Relaxed structures from a DFT study of B at the Σ9 (221)[1-10] symmetric tilt grain boundary in bcc W

They can include metastable forms and reference structures, such as a clean host or a free molecule. Learned potentials proposed many of the starting structures, and made any amorphous part.

A periodic cell (W148), relaxed in r2SCAN with the first 21 atoms held:
148
Lattice="11.2041 -6.7224 0 2.2408 6.7224 0 0 0 26.5355" pbc="T T T"
W 1.91 5.359 0.005
W 10.333 -1.673 0.232
W 1.039 2.964 0.796
W 5.699 3 0.773
W 7.982 -3.824 0.975
W 3.435 1.227 1.162
W 10.158 -5.342 1.298
W 7.951 1.396 1.281
W 1.156 0.064 1.926
W 5.783 0.05 1.89
W 12.121 0.029 24.604
W 3.322 0.076 24.6
W 5.559 1.39 25.25
W 9.988 1.42 25.211
W 1.021 1.227 25.325
W 9.931 -3.832 25.562
W 7.912 2.999 25.694
W 3.281 2.976 25.755
W 7.577 -1.688 26.28
W 4.79 -1.349 26.514
W 4.476 5.327 26.528
W 10.193 0.085 2.021
W 3.477 -1.502 2.438
W 7.991 -1.495 2.437
W 12.374 -1.505 2.507
W 3.449 3.728 2.733
W 5.718 -2.99 2.815
W 10.172 -2.999 2.932
W 5.694 2.247 3.432
W 7.937 -4.483 3.537
W 1.226 2.245 3.455
W 10.188 -5.961 4.026
W 3.469 0.764 3.952
W 7.938 0.771 4.007
W 5.712 -0.76 4.51
W 3.465 5.949 4.513
W 10.174 -0.747 4.572
W 5.705 4.468 5.023
W 12.427 -2.25 5.052
W 7.936 -2.228 5.06
W 3.466 2.984 5.519
W 10.184 -3.727 5.584
W 7.937 2.996 5.561
W 1.228 1.489 6.082
W 5.702 1.495 6.081
W 10.177 1.513 6.132
W 3.467 -0.009 6.598
W 7.938 0.009 6.648
W 12.425 0 6.63
W 3.469 5.209 7.13
W 5.7 -1.493 7.156
W 10.179 -1.49 7.168
W 7.935 -2.982 7.724
W 12.428 -2.993 7.672
W 5.701 3.72 7.688
W 10.185 -4.475 8.217
W 3.463 2.23 8.172
W 7.937 2.257 8.223
W 1.221 0.737 8.685
W 5.697 0.759 8.721
W 10.193 0.782 8.753
W 3.458 -0.789 9.24
W 12.432 -0.759 9.237
W 7.941 -0.746 9.286
W 5.696 -2.256 9.805
W 10.176 -2.211 9.758
W 3.463 4.458 9.758
W 1.215 2.994 10.316
W 7.963 -3.703 10.48
W 5.684 2.973 10.464
W 3.409 1.479 10.733
W 10.244 -5.215 10.824
W 7.956 1.517 10.814
W 1.205 -0.103 11.264
W 5.641 -0.069 11.323
W 10.289 -0.02 11.344
W 12.428 -1.418 11.946
W 3.411 -1.395 11.978
W 7.941 -1.214 12.059
W 10.238 -2.883 12.299
W 3.301 3.727 12.425
W 5.673 -2.969 12.48
W 1.383 1.687 13.014
W 4.16 1.348 13.249
W 6.715 1.4 13.256
W 9.28 1.376 13.269
W 9.833 -5.044 13.501
W 5.504 3.725 14.048
W 7.922 -2.954 14.058
W 12.193 -2.894 14.245
W 5.527 -1.232 14.439
W 10.014 -1.372 14.563
W 3.262 5.323 14.555
W 7.804 -0.056 15.188
W 3.186 -0.048 15.168
W 12.223 -0.082 15.288
W 0.976 1.498 15.706
W 5.488 1.505 15.71
W 10.036 1.511 15.771
W 7.757 2.998 16.001
W 3.248 2.993 16.09
W 9.998 -3.719 16.197
W 7.739 -2.24 16.72
W 5.512 4.478 16.706
W 12.233 -2.235 16.806
W 5.498 -0.76 17.222
W 9.981 -0.756 17.29
W 3.269 5.955 17.278
W 9.995 -5.971 17.838
W 3.254 0.763 17.784
W 7.741 0.778 17.78
W 7.742 -4.468 18.318
W 1.03 2.232 18.329
W 5.5 2.257 18.295
W 5.5 -2.98 18.788
W 9.985 -2.99 18.849
W 3.269 3.73 18.832
W 7.738 -1.485 19.349
W 3.264 -1.493 19.353
W 12.233 -1.508 19.4
W 1.028 -0.005 19.918
W 5.498 0.012 19.869
W 9.985 0.004 19.895
W 9.991 -5.229 20.433
W 3.266 1.496 20.428
W 7.737 1.517 20.398
W 7.741 -3.725 20.938
W 1.031 2.986 20.992
W 5.505 3.006 20.961
W 5.503 -2.226 21.442
W 9.985 -2.242 21.482
W 3.269 4.469 21.494
W 3.268 -0.756 21.994
W 12.218 -0.778 22.018
W 7.744 -0.733 21.952
W 5.508 0.792 22.513
W 9.977 0.764 22.502
W 1.025 0.75 22.556
W 9.994 -4.506 23.022
W 7.744 2.267 23.027
W 3.27 2.26 23.077
W 7.751 -2.99 23.581
W 12.207 -3.014 23.744
W 5.522 3.754 23.742
W 5.556 -1.477 24.001
W 9.926 -1.504 24.088
W 3.248 5.21 24.085
W 7.765 0.105 24.533

A periodic cell (BW148), relaxed in r2SCAN with the first 21 atoms held:
149
Lattice="11.2041 -6.7224 0 2.2408 6.7224 0 0 0 26.5355" pbc="T T T"
W 1.91 5.359 0.005
W 10.333 -1.673 0.232
W 1.039 2.964 0.796
W 5.699 3 0.773
W 7.982 -3.824 0.975
W 3.435 1.227 1.162
W 10.158 -5.342 1.298
W 7.951 1.396 1.281
W 1.156 0.064 1.926
W 5.783 0.05 1.89
W 12.121 0.029 24.604
W 3.322 0.076 24.6
W 5.559 1.39 25.25
W 9.988 1.42 25.211
W 1.021 1.227 25.325
W 9.931 -3.832 25.562
W 7.912 2.999 25.694
W 3.281 2.976 25.755
W 7.577 -1.688 26.28
W 4.79 -1.349 26.514
W 4.476 5.327 26.528
W 10.191 0.089 2.013
W 3.466 -1.49 2.429
W 7.992 -1.491 2.43
W 12.366 -1.497 2.503
W 3.434 3.742 2.715
W 5.715 -2.98 2.791
W 10.166 -2.994 2.927
W 5.68 2.261 3.411
W 7.933 -4.479 3.528
W 1.21 2.258 3.454
W 3.453 0.781 3.934
W 10.179 -5.951 4.024
W 7.931 0.782 3.987
W 5.698 -0.745 4.484
W 3.443 5.968 4.502
W 10.166 -0.739 4.569
W 7.929 -2.219 5.042
W 5.685 4.488 4.99
W 12.404 -2.233 5.052
W 3.44 3.011 5.496
W 7.927 3.012 5.524
W 10.168 -3.716 5.586
W 5.681 1.516 6.044
W 1.204 1.519 6.079
W 10.166 1.519 6.116
W 3.437 0.024 6.563
W 7.925 0.018 6.614
W 12.402 0.02 6.637
W 5.682 -1.478 7.107
W 3.433 5.251 7.107
W 10.16 -1.478 7.175
W 5.678 3.764 7.611
W 7.921 -2.971 7.701
W 12.392 -2.97 7.687
W 3.43 2.272 8.142
W 10.159 -4.454 8.221
W 7.922 2.266 8.166
W 1.187 0.792 8.695
W 5.674 0.777 8.651
W 10.157 0.78 8.738
W 3.443 -0.717 9.187
W 7.906 -0.736 9.247
W 12.38 -0.734 9.277
W 5.684 -2.203 9.736
W 3.412 4.52 9.69
W 10.159 -2.238 9.819
W 5.68 3.044 10.214
W 7.907 -3.715 10.417
W 1.179 3.025 10.433
W 3.442 1.547 10.71
W 7.882 1.541 10.745
W 10.144 -5.211 10.829
W 1.246 -0.027 11.289
W 5.65 0.045 11.295
W 10.071 -0.048 11.353
W 3.427 -1.418 11.823
W 7.88 -1.386 11.948
W 12.398 -1.256 12.08
W 3.501 3.834 12.21
W 5.639 -2.898 12.402
W 10.139 -3.023 12.508
W 5.643 2.183 12.787
W 11.428 -5.375 13.277
W 2.973 1.18 13.297
W 8.302 1.33 13.338
W 11.025 1.405 13.273
W 5.569 -0.666 13.887
W 1.356 3.633 14.049
W 7.745 -2.963 14.092
B 3.805 3.052 14.182
W 5.759 4.221 14.303
W 10.065 -1.311 14.464
W 3.357 5.39 14.522
W 12.292 -0.081 15.176
W 7.756 -0.184 15.267
W 3.315 -0.091 15.459
W 5.512 1.531 15.598
W 10.001 1.477 15.73
W 1.091 1.463 15.769
W 10.05 -3.764 15.977
W 7.757 2.957 16.112
W 3.304 3.009 16.289
W 7.785 -2.293 16.742
W 12.255 -2.273 16.719
W 5.516 4.464 16.906
W 10.029 -0.797 17.241
W 5.546 -0.775 17.262
W 3.261 5.948 17.332
W 10.013 -5.974 17.79
W 7.75 0.756 17.791
W 3.295 0.755 17.915
W 7.777 -4.5 18.3
W 1.036 2.24 18.349
W 5.527 2.224 18.351
W 5.534 -2.998 18.823
W 10.013 -3.012 18.803
W 3.265 3.73 18.919
W 3.276 -1.506 19.444
W 7.775 -1.511 19.356
W 12.235 -1.511 19.39
W 1.027 -0.004 19.944
W 5.532 -0.007 19.909
W 10.004 -0.015 19.873
W 10 -5.235 20.417
W 7.766 1.498 20.411
W 3.272 1.491 20.479
W 7.766 -3.741 20.931
W 1.028 2.983 21.004
W 5.525 2.992 21.003
W 9.997 -2.252 21.474
W 5.527 -2.241 21.461
W 3.27 4.467 21.525
W 3.278 -0.762 22.033
W 12.218 -0.781 22.013
W 7.767 -0.745 21.958
W 5.524 0.785 22.535
W 9.991 0.754 22.496
W 1.023 0.749 22.57
W 9.997 -4.511 23.018
W 7.764 2.258 23.038
W 3.273 2.262 23.097
W 7.766 -3 23.583
W 12.205 -3.014 23.752
W 5.53 3.751 23.768
W 5.572 -1.482 24.011
W 9.933 -1.508 24.087
W 3.244 5.212 24.097
W 7.775 0.1 24.535

A periodic cell (W148), relaxed in r2SCAN with the first 21 atoms held:
148
Lattice="11.2041 -6.7224 0 2.2408 6.7224 0 0 0 26.5355" pbc="T T T"
W 1.91 5.359 0.005
W 10.333 -1.673 0.232
W 1.039 2.964 0.796
W 5.699 3 0.773
W 7.982 -3.824 0.975
W 3.435 1.227 1.162
W 10.158 -5.342 1.298
W 7.951 1.396 1.281
W 1.156 0.064 1.926
W 5.783 0.05 1.89
W 12.121 0.029 24.604
W 3.322 0.076 24.6
W 5.559 1.39 25.25
W 9.988 1.42 25.211
W 1.021 1.227 25.325
W 9.931 -3.832 25.562
W 7.912 2.999 25.694
W 3.281 2.976 25.755
W 7.577 -1.688 26.28
W 4.79 -1.349 26.514
W 4.476 5.327 26.528
W 10.186 0.087 2.018
W 3.458 -1.492 2.434
W 7.983 -1.494 2.434
W 12.359 -1.5 2.509
W 3.425 3.738 2.727
W 5.704 -2.983 2.798
W 10.158 -2.998 2.934
W 5.666 2.258 3.418
W 7.922 -4.484 3.534
W 1.2 2.253 3.463
W 3.438 0.775 3.945
W 10.168 -5.957 4.034
W 7.917 0.777 3.994
W 5.68 -0.751 4.491
W 3.429 5.961 4.515
W 10.152 -0.747 4.576
W 7.91 -2.226 5.049
W 5.663 4.481 5.005
W 12.389 -2.241 5.066
W 3.42 3.003 5.517
W 7.905 3.004 5.533
W 10.151 -3.724 5.598
W 1.185 1.508 6.099
W 5.657 1.508 6.056
W 10.146 1.511 6.125
W 3.411 0.013 6.586
W 7.901 0.009 6.622
W 12.382 0.009 6.653
W 5.654 -1.487 7.119
W 3.408 5.237 7.139
W 10.137 -1.487 7.185
W 5.647 3.754 7.634
W 7.893 -2.98 7.709
W 12.371 -2.983 7.713
W 10.134 -4.464 8.234
W 3.402 2.264 8.172
W 7.888 2.257 8.179
W 1.158 0.777 8.722
W 5.643 0.766 8.661
W 10.128 0.771 8.745
W 3.403 -0.737 9.215
W 12.358 -0.751 9.297
W 7.873 -0.746 9.253
W 5.648 -2.214 9.748
W 10.129 -2.246 9.826
W 3.376 4.495 9.764
W 5.636 3.036 10.251
W 7.867 -3.724 10.424
W 1.148 3.014 10.485
W 3.41 1.531 10.731
W 10.11 -5.217 10.833
W 7.847 1.534 10.755
W 1.221 -0.05 11.324
W 5.611 0.021 11.283
W 10.027 -0.051 11.353
W 3.388 -1.424 11.898
W 7.839 -1.386 11.958
W 12.361 -1.225 12.095
W 5.583 -2.905 12.41
W 3.473 3.768 12.438
W 10.066 -3.014 12.503
W 5.601 2.108 12.791
W 11.378 -5.354 13.268
W 2.883 1.303 13.298
W 10.988 1.395 13.275
W 8.281 1.344 13.364
W 5.579 -0.662 13.879
W 12.434 -3.016 14.036
W 7.73 -2.973 14.093
W 5.734 4.053 14.317
W 10.058 -1.318 14.481
W 3.375 5.424 14.52
W 12.294 -0.071 15.174
W 7.772 -0.196 15.281
W 3.375 -0.093 15.355
W 5.582 1.494 15.638
W 1.127 1.498 15.728
W 10.016 1.477 15.741
W 10.065 -3.759 15.995
W 3.356 3.004 16.098
W 7.797 2.962 16.137
W 12.29 -2.267 16.712
W 7.809 -2.299 16.754
W 5.534 4.47 16.854
W 10.055 -0.797 17.246
W 5.565 -0.783 17.268
W 3.298 5.962 17.286
W 10.041 -5.969 17.779
W 7.78 0.746 17.806
W 3.323 0.771 17.853
W 7.8 -4.504 18.308
W 1.073 2.244 18.311
W 5.543 2.231 18.32
W 5.549 -2.996 18.822
W 10.04 -3.014 18.801
W 3.295 3.726 18.853
W 3.292 -1.501 19.409
W 7.796 -1.514 19.361
W 12.268 -1.511 19.368
W 1.053 -0.004 19.916
W 5.543 -0.006 19.899
W 10.03 -0.018 19.875
W 10.027 -5.236 20.409
W 3.292 1.494 20.445
W 7.777 1.497 20.409
W 7.783 -3.743 20.933
W 1.054 2.982 20.98
W 5.535 2.995 20.984
W 10.019 -2.254 21.467
W 5.537 -2.24 21.454
W 3.287 4.466 21.499
W 3.289 -0.76 22.016
W 12.24 -0.783 22.003
W 7.779 -0.745 21.956
W 5.529 0.785 22.525
W 10.005 0.753 22.493
W 1.039 0.748 22.554
W 10.014 -4.513 23.013
W 7.769 2.258 23.035
W 3.283 2.261 23.082
W 7.774 -3 23.578
W 12.217 -3.017 23.737
W 5.534 3.751 23.751
W 5.575 -1.481 24.007
W 9.943 -1.511 24.083
W 3.252 5.211 24.089
W 7.779 0.099 24.533

A periodic cell (BW147), relaxed in r2SCAN with the first 21 atoms held:
148
Lattice="11.2041 -6.7224 0 2.2408 6.7224 0 0 0 26.5355" pbc="T T T"
W 1.91 5.359 0.005
W 10.333 -1.673 0.232
W 1.039 2.964 0.796
W 5.699 3 0.773
W 7.982 -3.824 0.975
W 3.435 1.227 1.162
W 10.158 -5.342 1.298
W 7.951 1.396 1.281
W 1.156 0.064 1.926
W 5.783 0.05 1.89
W 12.121 0.029 24.604
W 3.322 0.076 24.6
W 5.559 1.39 25.25
W 9.988 1.42 25.211
W 1.021 1.227 25.325
W 9.931 -3.832 25.562
W 7.912 2.999 25.694
W 3.281 2.976 25.755
W 7.577 -1.688 26.28
W 4.79 -1.349 26.514
W 4.476 5.327 26.528
W 10.188 0.084 2.027
W 3.465 -1.497 2.445
W 7.981 -1.497 2.443
W 12.366 -1.505 2.515
W 3.435 3.731 2.748
W 5.705 -2.99 2.824
W 10.162 -3 2.942
W 5.673 2.25 3.437
W 7.922 -4.486 3.543
W 1.21 2.248 3.47
W 10.175 -5.961 4.041
W 3.448 0.767 3.964
W 7.917 0.771 4.012
W 5.687 -0.757 4.515
W 3.443 5.956 4.527
W 10.155 -0.75 4.587
W 5.675 4.474 5.033
W 7.913 -2.23 5.068
W 12.4 -2.247 5.077
W 3.437 2.995 5.54
W 10.159 -3.729 5.603
W 7.907 2.996 5.564
W 1.204 1.499 6.112
W 5.667 1.499 6.097
W 10.147 1.505 6.137
W 3.432 0.002 6.618
W 7.901 0.004 6.651
W 12.397 0.001 6.659
W 5.655 -1.499 7.16
W 10.142 -1.494 7.195
W 3.431 5.225 7.157
W 7.893 -2.989 7.732
W 12.385 -2.988 7.721
W 5.668 3.732 7.7
W 10.146 -4.475 8.229
W 3.428 2.249 8.214
W 7.895 2.24 8.234
W 1.183 0.775 8.736
W 5.659 0.758 8.735
W 10.134 0.754 8.748
W 3.422 -0.76 9.257
W 7.86 -0.769 9.285
W 12.375 -0.756 9.294
W 5.643 -2.251 9.828
W 10.132 -2.256 9.83
W 3.414 4.508 9.752
W 7.872 -3.75 10.424
W 5.673 2.989 10.434
W 1.166 3.005 10.467
W 10.126 -5.225 10.81
W 3.425 1.512 10.794
W 7.881 1.474 10.839
W 10.049 -0.103 11.326
W 1.241 -0.024 11.338
W 5.591 -0.076 11.366
W 3.41 -1.398 11.975
W 7.809 -1.391 12.001
W 12.342 -1.211 12.088
W 3.387 3.838 12.305
W 5.654 -3.115 12.547
W 10.081 -3.023 12.472
W 11.384 -5.361 13.232
W 10.935 1.381 13.211
W 6.597 1.416 13.278
W 3.3 1.635 13.465
W 12.416 -3.026 14.037
B 8.671 1.988 13.987
W 7.822 -2.924 14.133
W 5.438 3.699 14.065
W 5.582 -1.21 14.412
W 10.121 -1.376 14.513
W 3.313 5.334 14.527
W 7.898 0.037 15.081
W 3.285 -0.11 15.247
W 12.318 -0.054 15.157
W 1.124 1.484 15.713
W 5.485 1.491 15.699
W 10.073 1.501 15.735
W 10.084 -3.736 16.043
W 7.769 3.017 15.987
W 3.302 2.989 16.162
W 12.284 -2.258 16.723
W 7.804 -2.225 16.704
W 5.545 4.469 16.715
W 5.574 -0.766 17.205
W 10.052 -0.764 17.223
W 3.296 5.95 17.27
W 7.785 0.768 17.732
W 10.043 -5.965 17.776
W 3.305 0.738 17.814
W 7.784 -4.463 18.276
W 1.069 2.238 18.31
W 5.545 2.243 18.293
W 5.54 -2.986 18.773
W 10.032 -2.998 18.792
W 3.304 3.726 18.838
W 7.789 -1.488 19.32
W 3.303 -1.502 19.355
W 12.261 -1.506 19.365
W 1.053 -0.008 19.904
W 5.541 0.006 19.865
W 10.021 0.001 19.854
W 10.018 -5.228 20.396
W 3.293 1.495 20.431
W 7.775 1.51 20.378
W 7.775 -3.729 20.912
W 1.052 2.985 20.969
W 5.536 3 20.96
W 5.536 -2.232 21.432
W 10.011 -2.245 21.456
W 3.292 4.471 21.486
W 7.774 -0.737 21.935
W 3.289 -0.76 21.994
W 12.235 -0.778 21.998
W 1.038 0.749 22.546
W 5.529 0.788 22.508
W 10.001 0.76 22.481
W 10.01 -4.508 23.006
W 7.767 2.263 23.019
W 3.284 2.259 23.073
W 7.77 -2.996 23.568
W 12.216 -3.012 23.727
W 5.535 3.753 23.738
W 5.572 -1.479 23.996
W 9.939 -1.507 24.076
W 3.253 5.211 24.08
W 7.777 0.101 24.524

A periodic cell (BW148), relaxed in r2SCAN with the first 21 atoms held:
149
Lattice="11.2041 -6.7224 0 2.2408 6.7224 0 0 0 26.5355" pbc="T T T"
W 1.91 5.359 0.005
W 10.333 -1.673 0.232
W 1.039 2.964 0.796
W 5.699 3 0.773
W 7.982 -3.824 0.975
W 3.435 1.227 1.162
W 10.158 -5.342 1.298
W 7.951 1.396 1.281
W 1.156 0.064 1.926
W 5.783 0.05 1.89
W 12.121 0.029 24.604
W 3.322 0.076 24.6
W 5.559 1.39 25.25
W 9.988 1.42 25.211
W 1.021 1.227 25.325
W 9.931 -3.832 25.562
W 7.912 2.999 25.694
W 3.281 2.976 25.755
W 7.577 -1.688 26.28
W 4.79 -1.349 26.514
W 4.476 5.327 26.528
W 10.207 0.086 2.017
W 3.482 -1.496 2.429
W 8.011 -1.494 2.43
W 12.385 -1.501 2.505
W 3.456 3.736 2.722
W 5.735 -2.987 2.796
W 10.19 -2.999 2.928
W 5.708 2.253 3.415
W 7.963 -4.485 3.531
W 1.242 2.255 3.454
W 3.482 0.775 3.937
W 10.213 -5.956 4.028
W 7.962 0.772 3.988
W 5.735 -0.755 4.485
W 3.483 5.961 4.505
W 10.205 -0.748 4.57
W 7.973 -2.23 5.043
W 5.728 4.48 4.996
W 12.451 -2.242 5.056
W 3.489 3.003 5.508
W 7.97 2.998 5.524
W 10.22 -3.725 5.588
W 5.73 1.504 6.047
W 1.259 1.513 6.086
W 10.218 1.506 6.117
W 3.498 0.013 6.566
W 7.978 0.003 6.615
W 12.464 0.01 6.641
W 5.745 -1.495 7.107
W 3.499 5.236 7.113
W 10.225 -1.49 7.175
W 5.744 3.746 7.627
W 7.986 -2.995 7.7
W 1.262 3.746 7.701
W 10.228 -4.465 8.228
W 7.982 2.245 8.164
W 3.508 2.264 8.173
W 1.281 0.796 8.69
W 5.744 0.754 8.659
W 10.227 0.763 8.736
W 7.986 -0.78 9.242
W 3.528 -0.725 9.163
W 12.473 -0.739 9.274
W 5.769 -2.247 9.73
W 3.507 4.525 9.705
W 10.231 -2.262 9.811
W 5.75 3.015 10.274
W 7.974 -3.748 10.466
W 1.297 3.025 10.455
W 7.948 1.499 10.72
W 10.254 -5.224 10.824
W 3.587 1.569 10.796
W 1.385 0.033 11.232
W 10.175 -0.081 11.327
W 5.76 -0.042 11.258
W 3.587 -1.425 11.75
W 7.939 -1.398 11.966
W 12.424 -1.264 12.054
W 3.524 3.991 12.29
W 5.594 -2.967 12.422
W 10.19 -3.033 12.48
W 5.903 1.819 12.995
W 8.663 1.336 13.233
W 9.013 -5.358 13.273
B 2.16 -0.611 13.255
W 0.439 1.189 13.346
W 3.118 1.776 13.514
W 7.761 -3.015 14.045
W 12.331 -3.027 14.076
W 5.427 3.973 14.203
W 9.973 -1.261 14.439
W 5.473 -1.367 14.544
W 3.12 5.227 14.797
W 7.631 -0.032 15.151
W 3.151 -0.056 15.293
W 12.198 -0.083 15.257
W 5.405 1.528 15.669
W 9.931 1.497 15.705
W 0.991 1.495 15.848
W 7.677 3.003 16.049
W 9.94 -3.733 16.058
W 3.219 2.967 16.266
W 7.707 -2.244 16.692
W 12.136 -2.273 16.788
W 5.458 4.489 16.818
W 9.926 -0.768 17.237
W 5.454 -0.755 17.257
W 3.201 5.96 17.379
W 7.692 0.769 17.759
W 12.167 0.759 17.829
W 3.229 0.748 17.872
W 7.698 -4.47 18.29
W 5.473 2.236 18.324
W 0.973 2.242 18.379
W 5.472 -2.985 18.806
W 9.933 -2.996 18.827
W 3.217 3.725 18.899
W 7.706 -1.49 19.336
W 3.231 -1.504 19.412
W 12.172 -1.506 19.408
W 5.478 0.005 19.899
W 9.944 0 19.875
W 0.98 -0.004 19.956
W 9.947 -5.226 20.431
W 7.715 1.508 20.402
W 3.232 1.493 20.469
W 7.713 -3.731 20.929
W 12.193 -3.734 21.011
W 5.483 3 20.991
W 5.487 -2.234 21.456
W 9.949 -2.244 21.479
W 3.235 4.469 21.523
W 3.246 -0.76 22.022
W 12.183 -0.778 22.022
W 7.729 -0.739 21.952
W 5.495 0.789 22.529
W 9.958 0.76 22.499
W 0.997 0.752 22.574
W 9.967 -4.507 23.019
W 7.734 2.262 23.033
W 3.249 2.261 23.095
W 7.741 -2.995 23.584
W 12.186 -3.011 23.755
W 5.513 3.754 23.762
W 5.553 -1.48 24.008
W 9.912 -1.504 24.09
W 3.231 5.211 24.095
W 7.761 0.103 24.536

A periodic cell (BW148), relaxed in r2SCAN with the first 21 atoms held:
149
Lattice="11.2041 -6.7224 0 2.2408 6.7224 0 0 0 26.5355" pbc="T T T"
W 1.91 5.359 0.005
W 10.333 -1.673 0.232
W 1.039 2.964 0.796
W 5.699 3 0.773
W 7.982 -3.824 0.975
W 3.435 1.227 1.162
W 10.158 -5.342 1.298
W 7.951 1.396 1.281
W 1.156 0.064 1.926
W 5.783 0.05 1.89
W 12.121 0.029 24.604
W 3.322 0.076 24.6
W 5.559 1.39 25.25
W 9.988 1.42 25.211
W 1.021 1.227 25.325
W 9.931 -3.832 25.562
W 7.912 2.999 25.694
W 3.281 2.976 25.755
W 7.577 -1.688 26.28
W 4.79 -1.349 26.514
W 4.476 5.327 26.528
W 10.189 0.09 2.019
W 3.466 -1.49 2.435
W 7.987 -1.49 2.435
W 12.364 -1.496 2.508
W 3.435 3.741 2.724
W 5.711 -2.981 2.807
W 10.162 -2.99 2.933
W 5.678 2.26 3.42
W 7.926 -4.476 3.536
W 1.208 2.261 3.456
W 3.451 0.781 3.943
W 10.174 -5.947 4.03
W 7.925 0.783 4.001
W 5.695 -0.745 4.498
W 3.442 5.971 4.51
W 10.159 -0.735 4.576
W 5.682 4.489 5.008
W 7.921 -2.215 5.056
W 12.402 -2.226 5.058
W 3.44 3.016 5.507
W 7.916 3.012 5.542
W 10.162 -3.708 5.591
W 1.2 1.525 6.086
W 5.676 1.518 6.062
W 10.157 1.528 6.129
W 3.436 0.023 6.577
W 7.914 0.021 6.634
W 12.399 0.029 6.645
W 5.67 -1.476 7.135
W 3.433 5.252 7.125
W 10.15 -1.467 7.186
W 7.905 -2.969 7.723
W 12.39 -2.955 7.692
W 5.672 3.758 7.652
W 10.15 -4.442 8.226
W 3.431 2.282 8.151
W 7.906 2.268 8.196
W 1.196 0.802 8.698
W 5.666 0.78 8.673
W 10.14 0.793 8.749
W 3.428 -0.726 9.209
W 7.887 -0.748 9.274
W 12.393 -0.712 9.285
W 3.429 4.545 9.72
W 5.654 -2.231 9.777
W 10.128 -2.215 9.819
W 5.665 3.036 10.338
W 1.18 3.061 10.374
W 7.878 -3.715 10.495
W 3.485 1.544 10.7
W 10.142 -5.167 10.797
W 7.843 1.518 10.778
W 5.578 -0.054 11.295
W 10.111 -0.051 11.34
W 1.296 0.075 11.31
W 3.398 -1.391 11.942
W 7.831 -1.285 12.036
W 12.409 -1.18 12.056
B 1.988 2.163 12.285
W 3.418 3.865 12.273
W 5.529 -2.987 12.466
W 10.163 -2.957 12.499
W 6.333 1.392 13.234
W 11.498 -5.428 13.33
W 9.019 -5.316 13.277
W 8.828 1.377 13.28
W 3.715 1.389 13.417
W 7.81 -2.954 14.048
W 1.3 3.623 14.001
W 5.447 3.725 14.104
W 5.495 -1.348 14.511
W 10.058 -1.262 14.459
W 3.309 5.306 14.565
W 7.733 -0.073 15.195
W 12.328 -0.114 15.222
W 3.249 -0.155 15.315
W 10.036 1.48 15.732
W 1.127 1.464 15.794
W 5.498 1.464 15.776
W 10.068 -3.76 16.005
W 7.773 2.965 16.046
W 3.308 2.967 16.185
W 7.783 -2.28 16.707
W 12.264 -2.286 16.718
W 5.538 4.428 16.776
W 10.028 -0.794 17.235
W 5.538 -0.8 17.269
W 3.281 5.914 17.313
W 10.027 -5.987 17.796
W 7.779 0.738 17.787
W 3.296 0.721 17.867
W 7.783 -4.493 18.287
W 1.056 2.22 18.336
W 5.534 2.216 18.341
W 5.534 -3.016 18.808
W 10.022 -3.018 18.794
W 3.286 3.705 18.866
W 7.779 -1.516 19.34
W 3.289 -1.525 19.393
W 12.246 -1.527 19.381
W 1.04 -0.024 19.929
W 5.533 -0.018 19.902
W 10.017 -0.022 19.87
W 10.011 -5.244 20.412
W 7.772 1.489 20.404
W 3.281 1.477 20.459
W 7.772 -3.748 20.922
W 1.04 2.973 20.989
W 5.528 2.985 20.99
W 10.004 -2.26 21.467
W 5.53 -2.248 21.453
W 3.28 4.456 21.506
W 3.281 -0.772 22.015
W 7.772 -0.754 21.951
W 12.228 -0.79 22.01
W 9.997 0.748 22.491
W 5.527 0.776 22.527
W 1.03 0.74 22.56
W 10.003 -4.516 23.013
W 7.766 2.253 23.03
W 3.276 2.253 23.087
W 7.768 -3.004 23.578
W 12.21 -3.021 23.737
W 5.532 3.745 23.752
W 5.571 -1.487 24.005
W 9.938 -1.512 24.084
W 3.247 5.206 24.089
W 7.777 0.098 24.533
